First-principles data

We ran r²SCAN+SOC on In₂Ga₃AsBi₄ in R3m and found that its density of states within about 0.2 eV of the Fermi energy is 0.111 states/eV per atom.